* GaAl2BP4 (space group Pmm2, #25), at 3 GPa: PBEsol+D3(BJ) volume per atom 17 Å3/atom
* PbGe2S2Se (space group Cmc21, #36): PET-MAD-S 1.6 (machine-learned potential) volume per atom 26 Å3/atom